Calculated properties

[r2SCAN+rVV10] a free-standing (001) film of 6 cation layers cut from monoclinic (P21/c) HfO2, 2×1 cell, bare, doped with 1 Ce for Hf per 53 Å² cell, dopants in the second cation layer (remark: not checked against measurements): solution energy (taking up fluorite CeO2 and giving off monoclinic HfO2) = 0.740 eV per Ce, change on doping in the vacuum-level step (face near the dopants minus far face) = -0.02 eV
[LDA on r2SCAN+rVV10 geometries] freestanding anatase (I41/amd) TiO2 (101) slab with 6 cation layers, 2×1 cell, bare, doped with 1 Ce for Ti per 39 Å² cell, dopants in the middle layers (remark: not checked against measurements): solution energy (taking up fluorite CeO2 and giving off rutile TiO2) = 1.937 eV per Ce, magnitude of the change on doping in the vacuum-level step = 0.03 eV